Simulation summary

According to r2SCAN+rVV10, cubic Ca (100) on top of orthorhombic Ca2Ge (001) (remark: this method failed a lab check: work of separation) has a work of separation W_sep of 0.967 J/m².